At the DFT-PBEsol level, titanium-site zirconium in orthorhombic AlCuTi2 [Cmmm] (x_Zr = 12.5%) shows a density of states within about 0.4 eV of the Fermi level of 0.920 states/eV per atom. According to revTPSS, rhombohedral SnZn2GeS6 [R3] (remark: doubtful: it includes the strain energy of another functional's geometry) has an energy of formation of -0.4 eV per atom.